First-principles data

a regular C-C bond with added H near the interface of SiO2 on the polar faces of 4H-SiC (model 4) (1.1 Å into the 4H-SiC from interface 1, the Si face, (0001), of 4H-SiC against SiO2) was studied in DFT-HSE06 (remark: one site in one model; the defect moves or rebonds away from this site; the passivant doesn't stay bonded at the defect; not checked against measurements), where its binding energy (positive if bound) relative to interstitial H 7.2 Å into the 4H-SiC (Fermi level at the VBM of 4H-SiC) equals 1.31 eV.